{"compound": "CaMoMnP2", "space_group": "I-4m2, #119", "method": "PET-OMat-S (machine-learned potential)", "shear modulus (VRH average) [GPa]": 36.21, "isotropic Young's modulus in the Voigt–Reuss–Hill (VRH) scheme [GPa]": 87.71, "elastic constant C11 [GPa]": 127.8, "elastic constant C12 [GPa]": 77.90, "elastic constant C13 [GPa]": 38.65, "elastic constant C33 [GPa]": 34.70}
{"compound": "MnO4", "space_group": "P2/m, #10", "system": "alternating spin-up and spin-down (100) planes", "method": "rev-vdW-DF2", "mean atomic volume [A^3/atom]": 10.4}
{"compound": "Si5S6", "space_group": "C2/m, #12", "method": "GGA-PBEsol", "ρ_calc [g cm⁻³]": 2.969, "mean nearest-neighbour distance [Å]": 2.410, "unit cell dimension a [Å]": 6.092, "unit-cell edge length b [Å]": 10.55, "c-axis length [Å]": 6.127, "angle between the a and c axes of the conventional cell [degrees]": 109.2}
{"compound": "YTeSe2O", "space_group": "P4/nmm, #129", "system": "in the unit cell of LaTeSe2O", "method": "SCAN", "DOS within ~0.2 eV of E_F [states/eV per atom]": 0.152}
{"compound": "Pb2HfO4", "space_group": "I4/mmm, #139", "method": "vdW-DF3-opt2", "mean atomic volume [A^3/atom]": 15.5}
{"compound": "TiCoIrCu", "space_group": "P4222, #93", "system": "in the unit cell of TiCoIrAl", "method": "r2SCAN meta-GGA", "remark": "doubtful", "net spin moment [μ_B/atom]": 0.29}
{"compound": "ordered Ta0.5Nb0.5Mo", "space_group": "Pmmm, #47", "system": "-2% (010) biaxial strain", "method": "HSE06 hybrid DFT", "calculated band gap E_g [eV]": 0.00}
{"compound": "PNO2Br6", "space_group": "C2/m", "method": "r²SCAN+D3(BJ)", "remark": "doubtful", "hole eff. mass (directional harmonic avg.) [m₀]": 1.508}
{"compound": "CaZnCdSeO6", "space_group": "R3, #146", "method": "HSE06+BSE", "optical reflectance for 589 nm light [%]": 12.14, "589 nm refractive index": 2.070}
{"compound": "Gd2BiO2", "space_group": "I4/mmm", "method": "LDA (VWN)", "net spin moment [μ_B/atom]": 2.79}
{"compound": "ordered K0.5Na0.5NbO3", "space_group": "Cm, #8", "method": "GGA-PBEsol", "ε(0)": 267.5, "experimental value": "K0.5Na0.5NbO3 (alloy, orthorhombic perovskite, Amm2): static permittivity 400 (ceramic, 298 K, at 1 kHz, 92% dense)"}
{"compound": "B5AlP5As", "space_group": "P3m1, #156", "system": "ε_[11-20] = -3%, uniaxial", "method": "GGA-PBEsol", "DOS within ~0.4 eV of E_F [states/eV per atom]": 0.147, "E_strain [meV atom⁻¹]": 10.67, "applied uniaxial stress (σ > 0 for tension) [GPa]": -8.759}
{"compound": "Ag2SbOF5", "space_group": "Imm2", "method": "mBJ", "calculated min. direct gap [eV]": 3.255}
{"compound": "Nb3InO9", "space_group": "P6mm, #183", "method": "r2SCAN meta-GGA", "E_form [eV atom⁻¹]": -2.35}
{"compound": "BaCrF6", "space_group": "R-3m, #166", "system": "alternating spin-up and spin-down (10-10) planes", "method": "SOGGA", "remark": "doubtful: it includes the strain energy of another functional's geometry", "energy relative to the FM-initialized state [meV per Cr atom]": 23.35}
{"compound": "Zn5Ir6Al", "space_group": "Immm, #71", "method": "r2SCAN meta-GGA", "longest Ir bond length in the first coordination shell [Å]": 2.611}